Simulation summary

Formula; Space group; System; Functional; Remark; Transverse orbital magnetoresistance Δρ/ρ at Bλ = 100 T nm (averaged over three axes) [%]; Transverse orbital magnetoresistance Δρ/ρ at Bλ = 1000 T nm (averaged over three axes) [%]; Longitudinal orbital MR ratio [ρ(B) − ρ(0)]/ρ(0) at Bℓ = 100 T nm, three-axis mean [%]; Longitudinal orbital MR ratio [ρ(B) − ρ(0)]/ρ(0) at Bℓ = 1000 T nm, three-axis mean [%]
CsCl-type ScPd; -; r2SCAN-relaxed structure; r2SCAN + Boltzmann transport with a constant mean free path; not checked against measurements; 0.47; 14; 0.34; 8.9
Pt3Bi2S2; I213; r2SCAN structure; PBEsol + Boltzmann transport with a constant mean free path; not checked against measurements; 1.3; 49; 0.65; 22
NbGa3; I4/mmm; r2SCAN structure; PBEsol + Boltzmann transport with a constant mean free path; not checked against measurements; 3.3; 74; 0.91; 8.3
Mg2Ru5B4; Pbam; r²SCAN geometry, c < a < b setting; LAK + Boltzmann transport with a constant mean free path; not checked against measurements; 2.8; 53; 0.91; 16
Ca3Ag2Al7; R-3m; r2SCAN-relaxed structure; r2SCAN + Boltzmann transport with a constant mean free path; not checked against measurements; 3.0; 60; 1.2; 19
Y2Al3Si2; C2/m; r2SCAN structure, axes b < c < a; r2SCAN+SOC + Boltzmann transport with a constant mean free path; not checked against measurements; 1.4; 45; 0.95; 32
monoclinic RhBi2; -; r2SCAN-relaxed structure, b < a < c; PBEsol + Boltzmann transport with a constant mean free path; not checked against measurements; 3.2; 110; 1.6; 24
SrPd2Ge2; I4/mmm; r2SCAN-relaxed structure; r2SCAN+SOC + Boltzmann transport with a constant mean free path; not checked against measurements; 1.2; 35; 0.66; 16